Computed values

adsorbed CH3C on Cu(111) by rev-vdW-DF2 → shortest bond from adsorbate C to surface Cu 1.92 Å, C-C bond length within the adsorbate 1.49 Å, C-H bond length within the adsorbate 1.10 Å